Within DFT (r2SCAN), Ag8In3Sn in R3m (+3% axial strain in the [0001] direction) is found to have an average transverse strain of -0.847 %. tetragonal tungsten trioxide in P4/ncc (+0.75% axial strain in the [001] direction) was studied in DFT (PBEsol) (remark: doubtful: the reference from which the result counts may be unsound), where its average transverse strain equals -1.367 %. Within DFT (r2SCAN), V2PdAuS4 in P312 (+1% axial strain in the [0001] direction) is found to have an average transverse strain of -0.340 %. ZrPd5Ga in P4/mmm (-1% axial strain in the [001] direction) was studied in DFT (r2SCAN), where its average transverse strain equals 0.379 %. Within DFT (PBEsol), Ru3RhCo6 in P3m1 (+4.5% uniaxial strain along [1-100]) is found to have an average transverse strain of -1.228 %. TaPt2S2Se4 in P3m1 (+2% axial strain in the [11-20] direction) was studied in r²SCAN+D3(BJ), where its average transverse strain equals -0.782 %. Ta2W4Mo in R-3m (-1.2% uniaxial strain along [0001]) was studied in DFT (r2SCAN), where its average transverse strain equals 0.405 %. TiIr in P4/mmm (-2.4% axial strain in the [001] direction) was studied in DFT (r2SCAN), where its average transverse strain equals 0.876 %. Te3As4 in R-3m (-3% axial strain in the [0001] direction) was studied in r²SCAN+D3(BJ), where its average transverse strain equals 0.606 %. Within r²SCAN+rVV10, BiFeO3 in P4mm (+1.2% uniaxial strain along [110]) is found to have an average transverse strain of -0.427 %. Within DFT (PBEsol), Mn2FeCoC4 in I-4 (-1.2% axial strain in the [001] direction) is found to have an average transverse strain of 0.478 %. ordered Si0.5Sn0.5 in P-3m1 (+1% axial strain in the [11-20] direction) was studied in hybrid DFT (HSE06), where its average transverse strain equals -0.200 %. Within DFT (PBEsol), YMn2SnSi in I4mm (-1% axial strain in the [110] direction) is found to have an average transverse strain of 0.244 %. perovskite LaNiO3 in R-3c (+2.4% axial strain in the [1-100] direction) was studied in DFT (r2SCAN), where its average transverse strain equals -0.818 %. Within DFT (r2SCAN), InPd6Te in P4/mmm (+2% uniaxial strain along [110]) is found to have an average transverse strain of -0.726 %. Within DFT (PBEsol), AmOCl (americium oxychloride) in P4/nmm (+0.75% axial strain in the [110] direction) is found to have an average transverse strain of -0.244 %. EuFCl in P4/nmm (-1% axial strain in the [001] direction) was studied in DFT (PBEsol), where its average transverse strain equals 0.358 %. Within hybrid DFT (HSE06), α-boron in R-3m (+1.6% axial strain in the [11-20] direction) is found to have an average transverse strain of -0.237 %. Within DFT (r2SCAN), MnGa2Al6 in P-62m (+1% axial strain in the [0001] direction) is found to have an average transverse strain of -0.192 %. Within DFT (r2SCAN), NbVO5 in P4/nmm (+2% axial strain in the [001] direction) is found to have an average transverse strain of -0.355 %. YTeF in P63/mmc (+1.2% uniaxial strain along [11-20]) was studied in hybrid DFT (HSE06), where its average transverse strain equals -0.365 %. GdGa2 in P6/mmm (+1% axial strain in the [1-100] direction) was studied in DFT (PBEsol), where its average transverse strain equals -0.282 %. Within DFT (r2SCAN), MgLaIrGe2 in I-4m2 (+3.6% axial strain in the [001] direction) is found to have an average transverse strain of -1.019 %. Within DFT (r2SCAN), Ru2RhNi2Ga5 in R-3m (-1% axial strain in the [0001] direction) is found to have an average transverse strain of 0.288 %. Fe2P-type palladium silicide (+1.5% axial strain in the [11-20] direction) was studied in DFT (r2SCAN), where its average transverse strain equals -0.664 %. BaCaBiBr in R-3m (-1.5% uniaxial strain along [1-100]) was studied in DFT (r2SCAN), where its average transverse strain equals 0.541 %. InSiS3 in P-31m (+1% axial strain in the [1-100] direction) was studied in HSE06+D3, where its average transverse strain equals -0.233 %. Ti2PdNi3Al2 in P3m1 (-1% axial strain in the [1-100] direction) was studied in DFT (r2SCAN), where its average transverse strain equals 0.309 %. In2Al3N3P2 in R3m (-3% axial strain in the [0001] direction) was studied in DFT (r2SCAN), where its average transverse strain equals 0.885 %. Within DFT (PBEsol), Co6SiSb in P4/mmm (-0.75% axial strain in the [001] direction) is found to have an average transverse strain of 0.283 %. B6PBi3Sb2 in P3m1 (+2.4% uniaxial strain along [1-100]) was studied in DFT (r2SCAN), where its average transverse strain equals -0.384 %. SnSi8C in R3m (-0.8% axial strain in the [11-20] direction) was studied in DFT (r2SCAN), where its average transverse strain equals 0.199 %.